TiI4 on γ-TiAl(110), Al-terminated, precovered with Ti (19.0 nm⁻²) (lateral cell area: 1.37 nm²) was studied in rev-vdW-DF2 (remark: the surface itself rearranges; the layer rearranges into a lower form than its reference; an adsorbed state may be short-lived; it may split as it lands), where its shortest titanium-titanium bond from adsorbate to surface equals 2.59 angstrom, its shortest I-Ti distance (adsorbate I, surface Ti) equals 2.88 angstrom and its r_max(Ti–I), adsorbate-internal bonds equals 3.07 angstrom. Ti(OiPr)4 adsorbed on bare TiN(111), ending in Ti (coverage 0.68 × 10¹⁴ cm⁻², molecular state) was studied in rev-vdW-DF2 (remark: may include a change of the slab's magnetic state; at best metastable, as a reacted form is lower in r2SCAN+rVV10), where its shortest bond from adsorbate Ti to surface Ti equals 2.67 angstrom.